Calculated properties

| crystal | space group | case | functional | result |
|---|---|---|---|---|
| Li4Ge4Ta3NbO20 | Pm | - | PBE | mean nearest-neighbour (NN) distance of niobium for a coordination number of 5 1.963 Å; mean nearest-neighbour (NN) distance of tantalum for a coordination number of 5 1.969 Å |
| AlBNSb | R3m | - | PBEsol | cell parameter a 3.398 Å; cell length c 17.32 Å |
| Sn2SSe3 | P21/m | sheet, 2 layers | LAK | calculated energy gap 1.3 eV |
| CaCdC2O6 | R-3 | - | PBEsol | ρ 3.823 g/cm^3; average nearest-neighbour interatomic distance 1.500 Å; cell parameter a 4.986 Å; cell length c 16.49 Å; mean nearest-neighbour (NN) distance of calcium for a coordination number of 6 2.342 Å; mean nearest-neighbour (NN) distance of cadmium for a coordination number of 6 2.305 Å |